DFT results

When a 2D form of AsS$_{2}$ (space group C2) (1 monolayer) is calculated with HSE06+D3, the ionisation energy is 6.3 eV.
We ran DFT (PBEsol) on a neutral Pd-on-Ge antisite (next to 2 Ge, 2 Pd and 4 Pt) in Pt7PdGe3Si5 (space group Pm) (32-atom cell) and found that its density of states within about 0.4 eV of the Fermi energy is 0.251 states/eV per atom.
When neutral H at an interstitial site (H$_\text{i}$) in InAl$_{7}$PAs$_{7}$ (space group Cm) (32-atom supercell, referenced to the pure elements) is calculated with optB88-vdW (remark: doubtful: it includes the strain energy of another functional's geometry), the E$_{form}$ is 2.0 eV.
We ran MS0 on S substituting for N (S$_\text{N}$) in MgZr$_{3}$N (space group Pmmm) (1/6 substitution) and found that its density of states within about 0.4 eV of the Fermi energy is 0.629 states/eV per atom.
When vanadium substituting for Ti in Hf$_{2}$TiSiC$_{4}$ (space group P3m1) (1/4 substitution) is calculated with hybrid DFT (HSE06) (remark: doubtful), the total magnetic moment per cell is 1 Bohr magnetons.
We ran DFT (PBEsol) on Cu$_{2}$InAlS$_{4}$ (100) (space group I$\bar{4}$2m) (t$_{film}$ = 5.4 Å) and found that its ionisation energy is 5.2 eV.
When the (001) surface of MgHf2S4 (space group C2/m) (5.5 Å film) is calculated with WC (remark: doubtful: it includes the strain energy of another functional's geometry), the surface energy is 1.7 J m-2.
We ran hybrid DFT (HSE06) on a neutral Yb-on-Cd antisite in YbCu4Cd (space group F-43m) (24-atom cell, from the pure elements) (remark: doubtful: it includes the strain energy of another functional's geometry) and found that its E$_{form}$ is 0.8 eV.
We ran HSE12s on a neutral Y vacancy (V$_\text{Y}$) (next to 3 S and 3 Se) in Y$_{8}$CSe$_{3}$S$_{4}$ (space group R$\bar{3}$m) (periodic cell with 32 atoms) and found that its density of states within about 0.4 eV of the Fermi energy is 0.301 states/eV per atom.
When gadolinium digermanate (space group C2/m) is calculated with HSEsol, the calculated electronic band gap is 5.5 eV.
When Pt$_{2}$AuAg$_{8}$ (001) (space group C2/m) (t$_{film}$ = 18.3 Å) is calculated with DFT (PBEsol), the surface energy is 1.6 J m-2.
We ran DFT (PBEsol) on MgIn$_{2}$Ga$_{9}$ (space group P4/mmm) and found that its lattice parameter a is 4.104 Å and its cell length c is 13.63 Å.
We ran GAM on a (11$\bar{2}$0)-oriented slab of PdNi (t ≈ 8 Å, outermost Pd atoms replaced with Ru) (remark: doubtful) and found that its electron work function is 4.2 eV.
When Ga substituting for Si (Ga$_\text{Si}$) (site 2 of 2) in MoSi$_{3}$C$_{4}$ (space group Pmm2) (with 16.7% gallium) is calculated with DFT-LDA, the density of states within about 0.4 eV of the Fermi energy is 0.350 states/eV per atom.
When the (110) surface of RuPdAs (space group F-43m) (8.1 Å film) is calculated with DFT (PBEsol), the density of states within about 0.2 eV of the Fermi energy is 0.616 states/eV per atom.
We ran AM05 on Sr$_{3}$Mg$_{2}$ (101) (space group P4/mmm) (t$_{film}$ = 12.3 Å) (remark: doubtful) and found that its density of states within about 0.2 eV of the Fermi energy is 0.862 states/eV per atom.
When Hf substituting for Ru in B2 VRu (space group Pm-3m) (6.25% Hf) is calculated with hybrid DFT (HSE06), the density of states within about 0.4 eV of the Fermi energy is 0.804 states/eV per atom.
We ran r2SCAN+SOC on MgWRh$_{2}$ (space group P4/mmm) and found that its ΔH$_{f}$ is -0.3 eV per atom.
When Rb2AgRhCl6 (space group P-3m1) is calculated with DFT (r2SCAN), the ΔH$_{f}$ is -1.4 eV per atom.
When trimanganese silicide (space group R$\bar{3}$m) is calculated with DFT (r2SCAN), the lattice parameter a is 5.137 Å, the cell length c is 6.291 Å, the theoretical density is 6.683 g/cm^3, the mean NN distance is 2.568 Å and the average distance between Si and its 12 nearest neighbours is 2.568 Å. Measurements on Mn3Si (low temperature form, Fm-3m) find a density of 6.71 g/cm³ (pycnometry).
When a neutral Si-on-Cu antisite in TbCuSi (space group P63/mmc) (24-atom cell) is calculated with DFT (PBEsol), the density of states within about 0.4 eV of the Fermi energy is 2.421 states/eV per atom, the spin polarisation near the Fermi level is -79.55 %, the total magnetic moment per cell is 48.51 Bohr magnetons and the largest local magnetic moment (spin contribution) is 5.950 Bohr magnetons.
We ran PBEsol+DMFT on Rh$_{3}$In$_{2}$S$_{2}$ shandite and found that its maximum PM-phase persistent d-shell moment is 0.054 Bohr magnetons, its largest instantaneous d-shell magnetic moment is 1.192 Bohr magnetons and its quasiparticle mass enhancement is 1.088.
When the neutral O self-interstitial (O$_\text{i}$) in Ba$_{8}$IrO$_{2}$ (space group P$\bar{1}$) (33-atom supercell, referenced to the pure elements) is calculated with DFT (r2SCAN), the E$_{form}$ is -5.0 eV.
When a neutral Cd vacancy (next to 3 S and 1 Te) in Pb2Cd2S3Te (space group Pm) (32-atom cell, from the pure elements) is calculated with r2SCAN+rVV10 (remark: doubtful), the E$_{form}$ is 2.4 eV.
We ran rVV10 on neutral antisite W on the Ta sublattice (W$_\text{Ta}$) in TaWSSe$_{3}$ (space group P$\bar{3}$m1) (36-atom supercell, referenced to the pure elements) and found that its E$_{form}$ is 0.7 eV.
We ran DFT (r2SCAN) on Cu substituting for Ir (Cu$_\text{Ir}$) in L12 TiIr$_{3}$ (1/24 substitution) and found that its lattice parameter a is 3.846 Å, its ⟨d⟩ from the doped site to its 12 NNs is 2.716 Å and its relative change in mean atomic volume is -0.419 %.
We ran r2SCAN+D3(BJ)-ATM on the (110) surface of Zr3Ti2N5 (space group I4/mmm) (8.9 Å film) and found that its density of states within about 0.2 eV of the Fermi energy is 0.416 states/eV per atom.
We ran rev-vdW-DF2 on a 2D form of bismuth tellurium chloride (space group P6$_{3}$mc) (number of layers: 2) and found that its average electron effective mass is 0.18 m_0.
When KHfO$_{3}$ (110) (space group C2/c) (t$_{film}$ = 7.7 Å) is calculated with rMS-RPBEl (remark: doubtful: it includes the strain energy of another functional's geometry), the surface energy is 0.3 J m-2.
When VCo$_{3}$Ni$_{4}$ (100) (space group I4/mmm) (t$_{film}$ = 5.2 Å) is calculated with DFT (PBEsol) (remark: doubtful), the density of states within about 0.2 eV of the Fermi energy is 1.389 states/eV per atom, the spin polarisation near the Fermi level is -55.76 % and the largest local magnetic moment (spin contribution) is 1.897 Bohr magnetons.
We ran DFT (PBEsol) on As substituting for S (As$_\text{S}$) (next to 3 Cr and 1 In) in breathing pyrochlore CuInCr$_{4}$S$_{8}$ (1/16 substitution) (remark: doubtful: the moment doesn't fit the electron count, so bands are partly filled on this k-mesh) and found that its density of states within about 0.4 eV of the Fermi energy is 0.247 states/eV per atom, its spin polarisation near the Fermi level is 66.66 %, its total magnetic moment per cell is 22.74 Bohr magnetons and its largest local magnetic moment (spin contribution) is 2.756 Bohr magnetons.
When Rb$_{2}$SrZn$_{2}$Se$_{3}$S (space group Cm) is calculated with DFT (r2SCAN), the calculated electronic band gap is 2.1 eV.